First-principles data

LiNiBr4 (space group I-4) was studied in SCAN+rVV10 (remark: not the ground state; doubtful: it relaxed to a cell whose proportions differ from the given one's by over 8%), where its volume equals 28.2 Å³/atom.